At the DFT (PBEsol) level, ZnInGeAs3 (Cm) (+3% equibiaxial strain in (001)) shows an electronic density of states near the Fermi level (within about 0.2 eV) of 0.063 states/eV per atom, an E_strain of 13.62 meV/atom and a direction-averaged in-plane stress σip (positive for tension) of 2.901 GPa. At the r2SCAN meta-GGA level, IrCo3 (Imm2) (+1.6% biaxial strain in the (001) plane, other dimensions held) shows an electronic density of states near the Fermi level (within about 0.2 eV) of 0.869 states/eV per atom, an average electron speed at the Fermi level of 3.262 10⁵ m/s, a spin polarization near the Fermi level of -41.62 % and a maximum spin magnetic moment on a single atom of 1.911 μ_B. According to HSE06 hybrid DFT, YTiGe (P4/nmm) has an electronic density of states near the Fermi level (within about 0.2 eV) of 0.726 states/eV per atom, a G_VRH of 56.81 GPa, a VRH-averaged elastic modulus E of 141.8 GPa, an elastic stiffness coefficient c11 of 164.7 GPa, an elastic stiffness coefficient c12 of 75.01 GPa and an elastic stiffness coefficient c13 of 55.30 GPa. According to DFT (PBEsol), Sc3PtAu2 (P4/mmm) (remark: doubtful) has an electronic density of states near the Fermi level (within about 0.2 eV) of 0.765 states/eV per atom. According to WC, NbSn2S2Se4 (P3m1) (+2.4% biaxial strain in the (0001) plane, other dimensions held) has an electronic density of states near the Fermi level (within about 0.2 eV) of 0.642 states/eV per atom. At the TM level, CeSeF (P6_3/mmc) shows an electronic density of states near the Fermi level (within about 0.2 eV) of 1.316 states/eV per atom, a spin polarization near the Fermi level of 99.28 % and a maximum spin magnetic moment on a single atom of 0.962 μ_B. At the r2SCAN meta-GGA level, Ti4SnSiC2 (P-6m2) (uniaxially strained by -1% along [11-20]) shows an electronic density of states near the Fermi level (within about 0.2 eV) of 0.395 states/eV per atom, an E_strain of 1.134 meV/atom and a uniaxial stress σ (positive in tension) of -2.612 GPa. At the r²SCAN+D3(BJ) level, CdZnTe2 (Amm2) shows an electronic density of states near the Fermi level (within about 0.2 eV) of 0.232 states/eV per atom and an average electron speed at the Fermi level of 5.521 10⁵ m/s.